Formula & Symmetry & Case & Functional & Remark & Result \\
\hline
2H-tungsten diselenide & - & complex of chlorine on the selenium site and the hydrogen interstitial (Cl$_{\mathrm{Se}}$–H$_{\mathrm{i}}$), 2H polytype, at the measured lattice, charge 0, atom: Cl with 2 W at 2.54 Å and 2 Se at 2.93 Å, part of the defect & HSE06 ΔSCF on r2SCAN geometries & such values missed their lab check, which had only other elements & Cl 2p core-level binding energy shift relative to substitutional Cl on the Se site in charge state +1 -2.11 eV \\
alpha-Al2O3 & R-3c & Cl on O's site next to interstitial H, charge +2, atom: Cl with 3 Al at 2.13 to 2.23 Å and 6 O at 2.64 to 2.71 Å, part of the defect & HSE06 ΔSCF on r2SCAN geometries & such values missed their lab check, which had only other elements & Cl 2p core-level binding energy shift relative to substitutional Cl on the O site in charge state +1 -0.56 eV \\
c-silicon & - & complex of substitutional germanium and the chlorine interstitial (Ge$_{\mathrm{Si}}$–Cl$_{\mathrm{i}}$), charge +1, atom: Cl with 2 Si at 2.14 Å, part of the defect & HSE06 ΔSCF on r2SCAN geometries & such values missed their lab check, which had only other elements; one k-point can split like atoms by about 0.3 eV & Cl 2p binding energy minus that of interstitial chlorine in charge state +1 -0.01 eV \\
baddeleyite (zirconia) & - & complex of carbon on the oxygen site and chlorine on the oxygen site (C$_{\mathrm{O}}$–Cl$_{\mathrm{O}}$), charge -1, on the O site with 4 Zr at 2.15 to 2.27 Å and the O site with 3 Zr at 2.05 to 2.16 Å, atom: Cl with 4 Zr at 2.43 to 2.93 Å, 7 O at 2.60 to 3.05 Å and 1 C at 2.82 Å, part of the defect & HSE06 ΔSCF on r2SCAN geometries & such values missed their lab check, which had only other elements & Cl 2p core-level binding energy shift relative to substitutional Cl on the O site in charge state +1 -0.72 eV \\
4H-silicon carbide & - & complex of chlorine on the carbon site and the fluorine interstitial (Cl$_{\mathrm{C}}$–F$_{\mathrm{i}}$), 4H polytype, charge 0, on the C site with 4 Si at 1.88 to 1.90 Å, atom: Cl with 3 Si at 2.06 to 2.47 Å and 1 F at 2.19 Å, part of the defect & HSE06 ΔSCF on r2SCAN geometries & such values missed their lab check, which had only other elements & Cl 2p core-level binding energy shift relative to substitutional Cl on the C site in charge state +3 -2.20 eV \\